Computed values

Compound, Space group, Case, Theory, Remark, Result
Ag2Cu2OS, Cmm2, -3% uniaxial strain along [100], B3LYP, -, calculated bandgap energy 2.15 eV
YSc2AlN4, P2/m, -, GGA-PBE, -, E_f -1.58 eV atom⁻¹
CaYPS, P4/mmm, on the lattice of CaYAsS, GGA-PBEsol, -, C44 41.60 GPa
Ba2ZrSnO6, P4/mmm, -, GGA-PBE, doubtful: it includes the strain energy of another functional's geometry, E_f -2.78 eV atom⁻¹